Calculated properties

r²SCAN+rVV10 gives a C atom (in a molecule with no bond to the surface; bonded to 2 O and C) of intact adsorbed tBuCOOH on a-SiO₂ (4.1 OH/nm²) (coverage 0.69 per nm²) (remark: one small patch, and a learned potential made the glass; the surface is metastable, as it has a lower form) a minimum C–O bond length of 1.23 Å, a longest C–O bond length of 1.32 Å, a bonded C–C distance of 1.51 Å and a z − z(top heavy atom of the adsorbate-free surface) of -0.2 Å.
RPBE predicts that diffusion of the Al vacancy along the Σ5 (310)[001] symmetric tilt grain boundary in L12 Al3Sc (remark: not checked against measurements) has a migration energy along [001] of 0.71 eV, a migration energy along [13̄0] of 1.37 eV, a lowest-direction migration energy relative to bulk of -0.20 eV and a migration barrier in the easiest direction minus the bulk's, plus the segregation energy of -1.13 eV.
harmonic transition-state theory on optB88-vdW//rev-vdW-DF2 predicts that decomposition of adsorbed Al(CH₂CHCH₂)Cl₂ to adsorbed AlCl₂ and adsorbed CH₂CHCH₂ on Al/Ni-terminated NiAl(110) (remark: the same calculation in rev-vdW-DF2 missed its lab check on barriers) has a log10(k1/s⁻¹), forward step, T = 200 °C of 7.8, a log10(k1/s⁻¹), forward step, T = 300 °C of 8.6, a log10(k1/s⁻¹), forward step, T = 400 °C of 9.1, a log10 of the reverse rate constant in s⁻¹ at 300 °C, per site at unit coverages of 10.5 and a base-10 logarithm of the reactive sticking coefficient at 300 °C of 0.0.
ωB97M-V//ωB97X-D3(BJ) predicts that the gas-phase dissociative ionization e⁻ + ZnMeEt → ZnEt + CH3⁺ + 2 e⁻ (remark: not checked against measurements) has a thermodynamic threshold (T = 0 K) of 12.85 eV.
harmonic transition-state theory on optB88-vdW//rev-vdW-DF2 gives loss of one H atom from adsorbed CH₃NH₂ to the surface, forming CH₃NH* and H*, on Al-terminated RuAl(100) (remark: the same calculation in rev-vdW-DF2 missed its lab check on barriers) a log10 of the reverse rate constant in s⁻¹ at 300 °C, per site at unit coverages of 1.4 and a base-10 logarithm of the reactive sticking coefficient at 300 °C of -1.6.
binary-encounter-Bethe (BEB) theory on Hartree-Fock orbitals with an ωB97M-V threshold gives gaseous InBr3 (name: indium tribromide) (remark: not checked against measurements) a total cross section for ionization by electron impact at 100 eV of 14.4 Å², a total cross section for ionization by electron impact at 200 eV of 11.0 Å², a total cross section for ionization by electron impact at 500 eV of 6.40 Å² and a total cross section for ionization by electron impact at 1000 eV of 3.88 Å².
PBE0-D3(BJ) gives the gas-phase reaction TiCp2Me2 + H2O → TiCp2Me(OH) + CH4 (remark: not checked against measurements) a ΔH_rxn at 298 K of -134.1 kJ mol⁻¹ and a ΔS of reaction at T = 298 K and p = 1 bar of -9 J/(mol K).
DFT-r2SCAN gives SrRh2Ge2 (space group I4/mmm) (r2SCAN structure) a ballistic conductance per unit area across the (001) plane of 0.398 ×10¹⁵ S/m², a ballistic conductance per unit area across the (100) plane of 0.320 ×10¹⁵ S/m², a ballistic conductance per unit area across the (110) plane of 0.319 ×10¹⁵ S/m², a ballistic conductance per unit area across the (101) plane of 0.346 ×10¹⁵ S/m² and a ballistic conductance per unit area across the (111) plane of 0.328 ×10¹⁵ S/m².
ωB97M-V//r²SCAN+rVV10 predicts that the reaction Al(NH3)* + 3 F* → AlF3(NH3)(g) at the added Al atom (originally bonded to 5 F) on α-AlF₃(011̄2) plus one AlF₃ unit (1.92 nm² cell) (remark: not checked against measurements; a state may be metastable) has an energy required for desorption of the etch product of 2.61 eV.
PBEsol + Boltzmann transport with a constant mean free path gives Lu3Ru (space group Pnma) (r2SCAN structure, axes c < a < b) (remark: the same calculation in r2SCAN missed its lab check) a nH(295 K) from the magnitude of the mean Hall coefficient of 0.966 ×10²² cm⁻³ and a Hall mobility at 295 K divided by the mean free path in nm of 1.77 cm2/V·s.
r²SCAN+rVV10 gives a shorted capacitor of polar (Pca21) Hf0.5Zr0.5O2 (001) between W(110) electrodes (8 cation planes thick, ordered alloy, bcc W strained to fit the film, abrupt single-domain model, polarization counted from cubic fluorite, with 1/2 H added for each outermost cation at its top interface, polarized away from the top interface, at the interface that the polarization points toward) (remark: not checked against measurements) a number of contacts per unit area between film O and electrode W atoms of 8.8 per nm², a d_min(O_film–W_electrode) of 2.01 Å, a mean contact distance d(O_film–W_electrode) of 2.09 Å, a number of contacts per unit area between film Zr and electrode W atoms of 15.1 per nm², a d_min(Zr_film–W_electrode) of 2.82 Å and a mean contact distance d(Zr_film–W_electrode) of 3.26 Å.
RPBE on rescaled r²SCAN geometries predicts that a free-standing 0.23 nm thick (110) film of MoSi2 (space group I4/mmm) (1 atomic layer) has a largest atomic moment, m_max of 1.79 Bohr magnetons, a minimum local magnetic moment (negative if antiparallel to the largest) of -0.05 Bohr magnetons and a net total of the atom-resolved magnetic moments (3-atom cell) of 1.69 Bohr magnetons.
scalar-relativistic r²SCAN predicts that an isolated pair of neutral F and Ni atoms (lowest electronic state found, relative to the separate atoms) (remark: not checked against measurements) has an interatomic potential energy U(r) at r = 0.9 Å of 50.29 eV, an interatomic potential energy U(r) at r = 1 Å of 27.82 eV, an interatomic potential energy U(r) at r = 1.1 Å of 13.86 eV, an interatomic potential energy U(r) at r = 1.2 Å of 5.455 eV, an interatomic potential energy U(r) at r = 1.3 Å of 0.558 eV and an interatomic potential energy U(r) at r = 1.4 Å of -2.179 eV.
a collision-limit estimate on r²SCAN-D4//PBE0-D3(BJ) with Lindemann falloff predicts that the gas-phase reaction CH3C(CH3)2CH3 → CH3C(CH2)(CH3)CH3 + H (remark: not checked against measurements) has a lg(k_upper / s⁻¹) at 300 °C, 100 Pa of N₂ of -18.6.
HISS gives nitrogen substituting for oxygen in amorphous InGaZnO₄ with a low density of 4.75 g/cm³ (at an O site originally bonded to Ga at 1.88 Å, Zn at 2.01 Å, In at 2.26 Å, In at 2.45 Å) (remark: a learned potential made the glass; not checked against measurements, and a related check on crystals missed; one site in one model) an energy of reaction of ½N₂ with the oxygen vacancy of charge 0 to give a filled site of charge -1 (Fermi level at the bottom of the conduction band, negative if energetically favourable) of -1.06 eV and an energy of reaction of ½N₂ with the oxygen vacancy of charge +2 to give a filled site of charge -1 (Fermi level at the bottom of the conduction band, negative if energetically favourable) of -1.84 eV.
harmonic transition-state theory on r²SCAN+rVV10//rev-vdW-DF2 predicts that CH₃OH* + Cl* -> CH₃O* + HCl* on Rh (211) (remark: the same calculation in rev-vdW-DF2 missed its lab check on barriers; freeing the products takes more than this barrier; only an estimate, as no saddle converged; the slab's lower magnetic state isn't used; a reactant or product has no intact minimum) has a lg(kf/s⁻¹) at 200 °C, site-normalised, unit coverages of -0.4, a lg(kf/s⁻¹) at 300 °C, site-normalised, unit coverages of 2.0 and a lg(kf/s⁻¹) at 400 °C, site-normalised, unit coverages of 3.7.
B2GP-PLYP-D3(BJ)//ωB97X-D3(BJ) predicts that electron-impact ion-pair formation from gas-phase SeO₂Br₂ giving rearranged SeO₂Br⁺ and Br⁻ (remark: not checked against measurements) has a thermodynamic threshold (T = 0 K) of 7.17 eV.
transition-state theory on rev-vdW-DF2//r²SCAN+rVV10 gives the etch step CF4(g) → CF3 (on 1 Ni and 1 O) + F (on 1 Ni) (CF4 breaking its C-F bond) on clean NiO(100) (1.38 nm² cell) (remark: not checked against measurements; its electronic state is in doubt; no Hubbard U) a log10 of the rate in s⁻¹ at which a free site reacts over the barrier with the gas at 1 Torr, 25 °C of -29.6, a log10 of the rate in s⁻¹ at which a free site reacts over the barrier with the gas at 1 Torr, 250 °C of -15.5, a log10 of the rate in s⁻¹ at which a free site reacts over the barrier with the gas at 1 Torr, 600 °C of -7.8, a lg(k/s⁻¹) at 25 °C, reactant already adsorbed of -21.5 and a lg(k/s⁻¹) at 250 °C, reactant already adsorbed of -6.7.
DFT-HSE06 predicts that an N dangling bond (backed by two Si) near the interface of Si4O5N2 on Si(001) (4.5 Å into the amorphous Si4O5N2 from interface 2) (remark: one site in one model; one charge is only metastable; this method missed its lab check) has a charge transition level above the Si VBM for 0 → -1, at the fixed geometry of the initial charge state of 0.80 eV, a lattice relaxation energy following the vertical 0 → -1 transition of 1.15 eV and a mass-weighted structural difference between the equilibrium geometries in charge states 0 and -1 of 1.5 amu^½ Å.
r²SCAN+rVV10 predicts that polar orthorhombic (Pca21) HfO2 with Co on 9.38% of the cation sites and compensating vacancies on 4.69% of the O sites (stress-free, one quasi-random Hf29Co3O61 cell, single domain, axis 1 the long one and 3 along the polarization as counted from fluorite) (remark: not checked against measurements) has a piezoelectric coefficient e33 of -0.98 C/m2, a piezoelectric coefficient e31 of -0.31 C/m2, a piezoelectric coefficient e32 of -1.01 C/m2, a piezoelectric coefficient e15 of 0.15 C/m2 and a piezoelectric coefficient e24 of 0.83 C/m2.
ωB97X-D3(BJ) gives gaseous AlCl2(Me-amd) (name: dichloro(N,N'-dimethylacetamidinato)aluminium) a charge on the Al atom from Hirshfeld population analysis (HPA) of 0.46 e, a Hirshfeld atomic charge of each Cl of -0.25 e and a Hirshfeld charge on the N,N'-dimethylacetamidinato ligand of 0.05 e.
binary-encounter-Bethe (BEB) theory on Hartree-Fock orbitals with an ωB97M-V threshold predicts that gaseous MoF4 (name: molybdenum tetrafluoride) (remark: not checked against measurements; Hartree-Fock's electronic state may differ from DFT's) has a rate coefficient for ionization by electron impact (Maxwell–Boltzmann distribution, k_BT_e = 2 eV) of 6e-17 m³/s, a rate coefficient for ionization by electron impact (Maxwell–Boltzmann distribution, k_BT_e = 3 eV) of 5.2e-16 m³/s, a rate coefficient for ionization by electron impact (Maxwell–Boltzmann distribution, k_BT_e = 5 eV) of 4.2e-15 m³/s and a rate coefficient for ionization by electron impact (Maxwell–Boltzmann distribution, k_BT_e = 10 eV) of 3e-14 m³/s.
G0W0@r²SCAN + r²SCAN relaxation energies gives a K-on-C substitution (KC) in 4H-SiC (space group P6₃mc, #186) (on the 2b site with 4 Si neighbours at a mean 1.88 Å) (remark: a lower state may be missing; an unsure finite-size correction; a charge may not be stable; the host's gap may be too narrow; not converged with the cell's size; not checked against measurements) a (4+/3+) level relative to the valence band maximum of 0.92 eV and a (3+/2+) level relative to the valence band maximum of 1.24 eV.
DFT-r2SCAN gives a Ga vacancy near the interface of amorphous HfO₂ on amorphous InGa₃Zn₂O₈ (3.0 Å into the amorphous InGa3Zn2O8 from interface 1) (remark: one site in one model; the glass itself may hold the carrier; includes a wider rearrangement of the stack; the same calculation in HSE06 missed its lab check) a thermodynamic transition level ε(0/-3) relative to the valence band maximum of amorphous InGa₃Zn₂O₈ of 1.28 eV.